Calculations on In$_{3}$SnGe$_{2}$Sb$_{3}$ (R3) with DFT (PBEsol) yield an isotropic aggregate V$_{P}$ of 3.222 km s⁻¹, a S-wave velocity of the polycrystalline material of 1.686 km s⁻¹ and a θ$_{D}$ from the mean sound velocity of 189.0 K.

With MACE-MPA-0 (machine-learned potential), we obtain for In$_{4}$NSbPAs (Cm) an isotropic aggregate V$_{P}$ of 4.048 km s⁻¹, a S-wave velocity of the polycrystalline material of 2.012 km s⁻¹ and a θ$_{D}$ from the mean sound velocity of 227.1 K.

With SevenNet-0 (machine-learned potential), we obtain for ScCu4Al (F-43m) an isotropic aggregate V$_{P}$ of 4.797 km s⁻¹, a S-wave velocity of the polycrystalline material of 2.110 km s⁻¹ and a θ$_{D}$ from the mean sound velocity of 295.1 K.

With HSE06 hybrid DFT, we obtain for Mg$_{2}$Cd$_{2}$Zn$_{2}$SeS$_{5}$ (P1) an isotropic aggregate V$_{P}$ of 4.905 km s⁻¹, a S-wave velocity of the polycrystalline material of 2.442 km s⁻¹ and a θ$_{D}$ from the mean sound velocity of 286.2 K.

Calculations on perovskite YRuO$_{3}$ with r2SCAN meta-GGA yield an isotropic aggregate V$_{P}$ of 6.544 km s⁻¹, a S-wave velocity of the polycrystalline material of 3.172 km s⁻¹ and a θ$_{D}$ from the mean sound velocity of 471.1 K.

With PET-MAD-S 1.6 (machine-learned potential), we obtain for Fr$_{2}$KYCl$_{6}$ (Fm-3m) an isotropic aggregate V$_{P}$ of 2.619 km s⁻¹, a S-wave velocity of the polycrystalline material of 1.308 km s⁻¹ and a θ$_{D}$ from the mean sound velocity of 132.9 K.

Calculations on Zn2Cd3In2S8 (F222) with DFT (PBEsol) yield an isotropic aggregate V$_{P}$ of 4.143 km s⁻¹, a S-wave velocity of the polycrystalline material of 2.124 km s⁻¹ and a θ$_{D}$ from the mean sound velocity of 247.6 K.

With r2SCAN meta-GGA, we obtain for MoFe$_{2}$Rh (I4/mmm) (remark: doubtful) an isotropic aggregate V$_{P}$ of 5.453 km s⁻¹, a S-wave velocity of the polycrystalline material of 2.564 km s⁻¹ and a θ$_{D}$ from the mean sound velocity of 362.8 K.

Calculations on HfZr$_{2}$Ru$_{3}$Fe$_{3}$Si$_{3}$ (Imm2) with HISS yield an isotropic aggregate V$_{P}$ of 6.829 km s⁻¹, a S-wave velocity of the polycrystalline material of 3.953 km s⁻¹ and a θ$_{D}$ from the mean sound velocity of 547.1 K.

Calculations on Sc3RuLiAg (I4/mmm) with HSE06 hybrid DFT yield an isotropic aggregate V$_{P}$ of 4.890 km s⁻¹, a S-wave velocity of the polycrystalline material of 2.667 km s⁻¹ and a θ$_{D}$ from the mean sound velocity of 332.0 K.

With HSE06 hybrid DFT, we obtain for BeZnCdS$_{2}$Se (P2$_{1}$) an isotropic aggregate V$_{P}$ of 5.064 km s⁻¹, a S-wave velocity of the polycrystalline material of 2.705 km s⁻¹ and a θ$_{D}$ from the mean sound velocity of 329.8 K.

With PET-OMAD-S (machine-learned potential), we obtain for ScPtSn (F-43m) an isotropic aggregate V$_{P}$ of 3.838 km s⁻¹, a S-wave velocity of the polycrystalline material of 1.460 km s⁻¹ and a θ$_{D}$ from the mean sound velocity of 178.3 K.

With EAM (force field), we obtain for TaNiCuAl (F-43m) an isotropic aggregate V$_{P}$ of 3.849 km s⁻¹, a S-wave velocity of the polycrystalline material of 1.487 km s⁻¹ and a θ$_{D}$ from the mean sound velocity of 208.5 K.

With AM05, we obtain for Rb$_{2}$CuAuC$_{4}$ (Pmmm) an isotropic aggregate V$_{P}$ of 3.585 km s⁻¹, a S-wave velocity of the polycrystalline material of 1.927 km s⁻¹ and a θ$_{D}$ from the mean sound velocity of 214.3 K.

With r2SCAN meta-GGA, we obtain for CuAgAl2Se4 (I-4) an isotropic aggregate V$_{P}$ of 4.486 km s⁻¹, a S-wave velocity of the polycrystalline material of 2.219 km s⁻¹ and a θ$_{D}$ from the mean sound velocity of 260.6 K.

With PET-OMAD-S (machine-learned potential), we obtain for Sc$_{3}$ZnN (Pm-3m) an isotropic aggregate V$_{P}$ of 6.981 km s⁻¹, a S-wave velocity of the polycrystalline material of 4.109 km s⁻¹ and a θ$_{D}$ from the mean sound velocity of 533.0 K.

With PET-MAD-S 1.6 (machine-learned potential), we obtain for LiScRhSb (F-43m) an isotropic aggregate V$_{P}$ of 4.847 km s⁻¹, a S-wave velocity of the polycrystalline material of 2.527 km s⁻¹ and a θ$_{D}$ from the mean sound velocity of 330.2 K.

With DFT (PBEsol), we obtain for ordered Mg$_{0.5}$Zn$_{0.25}$Cd$_{0.25}$Te (Pm) an isotropic aggregate V$_{P}$ of 3.510 km s⁻¹, a S-wave velocity of the polycrystalline material of 1.709 km s⁻¹ and a θ$_{D}$ from the mean sound velocity of 179.8 K.

Calculations on Y$_{2}$AgPt$_{5}$P$_{2}$ (I4mm) with DFT (PBEsol) yield an isotropic aggregate V$_{P}$ of 4.528 km s⁻¹, a S-wave velocity of the polycrystalline material of 2.277 km s⁻¹ and a θ$_{D}$ from the mean sound velocity of 294.4 K.

With DFT (PBEsol), we obtain for CuAg$_{3}$Br$_{4}$ (P-43m) an isotropic aggregate V$_{P}$ of 2.961 km s⁻¹, a S-wave velocity of the polycrystalline material of 0.996 km s⁻¹ and a θ$_{D}$ from the mean sound velocity of 112.6 K.

With DFT (PBEsol), we obtain for KTlSeS (Ima2) an isotropic aggregate V$_{P}$ of 2.678 km s⁻¹, a S-wave velocity of the polycrystalline material of 1.507 km s⁻¹ and a θ$_{D}$ from the mean sound velocity of 166.4 K.

With DFT (PBEsol), we obtain for VAu$_{3}$ (I4/mmm) (remark: not the ground state) an isotropic aggregate V$_{P}$ of 3.732 km s⁻¹, a S-wave velocity of the polycrystalline material of 1.674 km s⁻¹ and a θ$_{D}$ from the mean sound velocity of 221.8 K.

With PET-OMAD-S (machine-learned potential), we obtain for ZrNH (F-43m) an isotropic aggregate V$_{P}$ of 7.691 km s⁻¹, a S-wave velocity of the polycrystalline material of 4.327 km s⁻¹ and a θ$_{D}$ from the mean sound velocity of 660.1 K.

Calculations on HfIn$_{3}$N$_{4}$ (Pm-3m) with DFT (PBEsol) yield an isotropic aggregate V$_{P}$ of 5.382 km s⁻¹, a S-wave velocity of the polycrystalline material of 2.685 km s⁻¹ and a θ$_{D}$ from the mean sound velocity of 385.1 K.